Calculated properties

At the DFT-r2SCAN level, an O atom (bonded to 1 In, 1 Ga and 1 Zn; to 1 In, 1 Ga and 2 Zn without the defect; 2.28 Å from the defect) at an O vacancy holding one H (charge +1; as H on metal; the missing O was bonded to 1 In, 1 Ga and 2 Zn; nearest metals Zn at 1.9 Å, Zn at 2.0 Å, Ga at 2.4 Å, In at 2.4 Å and Zn at 2.9 Å) in amorphous 1:3:6 indium-gallium-zinc oxide (remark: such values missed their lab check; a learned potential made the glass) shows a nuclear quadrupole coupling constant C_Q of ¹⁷O of 5.17 MHz and an electric-field-gradient (EFG) asymmetry η of 0.43.

At the harmonic transition-state theory on r2SCAN+rVV10//rev-vdW-DF2 level, the H-transfer step from adsorbed SiHF2 to the Ir(100) surface, SiHF2* → SiF2* + H* (remark: the same calculation in rev-vdW-DF2 missed its lab check on barriers; the saddle is mainly another motion than the bond's breaking) shows a log10(kf/s⁻¹) at 200 °C of 12.1, a log10(kf/s⁻¹) at 300 °C of 12.1, a log10(kf/s⁻¹) at 400 °C of 12.1 and a log10 kb (s⁻¹ per site, unit coverages) at 300 °C of -0.4.

At the DFT-r2SCAN level, diffusion of the pair of substitutional Cu and a vacancy on Ta sites along the (10-12) twin boundary in WC-type TaN (remark: not checked against measurements; the defect probably lies lower away from the boundary) shows a barrier height for diffusive migration along [1-210] of 3.57 eV and a barrier height for diffusive migration along [10-1-1] of 4.59 eV.

According to DFT-HSE06, a nearest-neighbor La_Hf–Y_Zr pair in HfZrO4 (space group No. 7) (polar orthorhombic phase, Hf and Zr in alternate (001) planes, charge -1, spin 1/2, about C1 symmetry, nucleus: Y with 7 O at 2.16 to 2.37 Å, part of the defect, 6.97 Å from the atom with the most spin) (remark: this charge is never the stable one; the defect's images may have set the spin's place) has a Voronoi spin population of the atom of 0.000 electrons.

According to DFT-HSE06, a nearest-neighbor Nb_Hf–V_O pair in monoclinic HfO2 (space group No. 14) (charge -3, spin 1, on the O site with 3 Hf at a mean 2.08 Å, about C1 symmetry, nucleus: O with 3 Hf at 2.07 to 2.15 Å, 2.83 Å from the atom with the most spin) (remark: the ground state is unsure) has a ¹⁷O A-tensor eigenvalue of smallest magnitude of -6.46 MHz, a principal component of A(¹⁷O) with the second-largest magnitude of -6.65 MHz, a largest-magnitude principal value of the ¹⁷O hyperfine tensor of -10.0 MHz and an A_iso^core(¹⁷O) of 0.67 MHz.

At the RPBE//rev-vdW-DF2 level, the reaction Al(CH3CH(CH2)CH3)2(dmap)* → Al(CH3CH(CH2)CH3)(dmap)* + CH3CH(CH2)CH3* on Al/Cu-terminated η2-CuAl(001) (axes b < c < a) (dmap: 1-dimethylamino-2-propoxide) (remark: this method puts whole depositions too far uphill) shows a reaction energy for separately adsorbed reactants and products of -0.56 eV.

According to ωB97M-V//ωB97X-D3(BJ), the product complex of the gas-phase abstraction RuCl4 + CH3 → RuCl3 + CH3Cl (doublet) (remark: not checked against measurements; a ground state's spin is unsure) has a 298 K enthalpy referenced to the isolated reactants of -149.9 kJ/mol.

According to DFT-r2SCAN, oxygen vacancy near the Al2O3/Ge(001) interface (0.4 Å into the amorphous Al2O3 from interface 1, the upper (001) face of Ge against Al2O3, at a site bonded to 1 Al + 2 Ge, Fermi level at the VBM of Ge, against O2 molecules) (remark: one site in one model; not converged with the cell's size; not checked against measurements) has a defect formation energy in charge state 0 of 3.35 eV.